crystal & method & energy relative to the C2/c structure [meV/atom] \\
\hline
alpha-cristobalite silica & DFT (PBEsol) & -0.82 \\